## brownmillerite-type Ca<sub>2</sub>Al<sub>2</sub>O<sub>5</sub>, (110)-oriented surface
r2SCAN meta-GGA results
surface energy γ: 1.5 J/m²

## Bi2CoFeO6 in R3, (0001) surface
r2SCAN meta-GGA results
surface energy γ: 1.1 J/m²

## Y2Ru2O7 in Fd-3m, (110) surface
r2SCAN meta-GGA results
surface energy γ: 1.5 J/m²

## Mn<sub>2</sub>Pd<sub>3</sub> in I4/mmm, tetragonal, (001)-oriented surface
r2SCAN meta-GGA results
surface energy γ: 1.4 J/m²

## Co<sub>2</sub>TaAl in Fm-3m, cubic, (110)-oriented surface
r2SCAN meta-GGA results
surface energy γ: 2.8 J/m²

## beta-TeI, (40-3)-oriented surface
r²SCAN+rVV10 results
surface energy γ: 0.1 J/m²

## Bi<sub>2</sub>InSe<sub>4</sub>I in C2/m, monoclinic, (001)-oriented surface
r²SCAN+rVV10 results
surface energy γ: 0.3 J/m²

## Ca2SiS4 in Pnma, (011) surface
r2SCAN meta-GGA results
surface energy γ: 0.7 J/m²

## C15 ZrMo2 in Fd-3m, (110) surface
r2SCAN meta-GGA results
surface energy γ: 2.8 J/m²

## InTeS in P2<sub>1</sub>/c, monoclinic, (011)-oriented surface
r²SCAN+rVV10 results
remark: perhaps lowered by a distortion
surface energy γ: 0.4 J/m²

## Ti<sub>2</sub>SnC MAX phase, (0001)-oriented surface
r2SCAN meta-GGA results
surface energy γ: 1.8 J/m²

## Ni<sub>4</sub>AlGe<sub>3</sub> in R3, rhombohedral, (01-12)-oriented surface, no spin
r2SCAN meta-GGA results
surface energy γ: 1.0 J/m²

## CsCl-type SrO, (221)-oriented surface
r2SCAN meta-GGA results
remark: perhaps lowered by a distortion
surface energy γ: 0.8 J/m²

## HgGeS in P2<sub>1</sub>/m, monoclinic, (102)-oriented surface
r²SCAN+rVV10 results
surface energy γ: 0.3 J/m²

## LiNb<sub>2</sub>O<sub>5</sub> in Cmcm, orthorhombic, (001)-oriented surface
r2SCAN meta-GGA results
surface energy γ: 0.8 J/m²

## KLi<sub>2</sub>YI<sub>6</sub> in R3, rhombohedral, (02-21)-oriented surface
r²SCAN+rVV10 results
remark: perhaps lowered by a distortion
surface energy γ: 0.2 J/m²

## Ba5Bi2O2 in C2/m, (010) surface
r²SCAN+rVV10 results
surface energy γ: 0.6 J/m²

## Sc3RhAl3Si2 in P-62m, (11-21) surface
r2SCAN meta-GGA results
surface energy γ: 1.6 J/m²

## Ti<sub>5</sub>S<sub>4</sub> in I4/m, tetragonal, (120)-oriented surface
r2SCAN meta-GGA results
surface energy γ: 0.9 J/m²

## Tb<sub>3</sub>Cu<sub>4</sub>Sn<sub>4</sub> in Immm, orthorhombic, (121)-oriented surface
r²SCAN+rVV10 results
remark: perhaps lowered by a distortion
surface energy γ: 1.3 J/m²

## BaPt3Si in P4mm, (112) surface
r2SCAN meta-GGA results
surface energy γ: 1.1 J/m²

## stannite Cu<sub>2</sub>ZnSiTe<sub>4</sub> in I-42m, tetragonal, (103)-oriented surface
r2SCAN meta-GGA results
surface energy γ: 0.4 J/m²

## coesite (SiO2) in C2/c, (111) surface
r2SCAN meta-GGA results
surface energy γ: 1.9 J/m²
experimental value: SiO2 (amorphous): mean surface energy = 0.259 J/m² (296 K, surface in air, HF solution calorimetry)

## InGaAsP in R3m, (11-23) surface
r2SCAN meta-GGA results
surface energy γ: 0.7 J/m²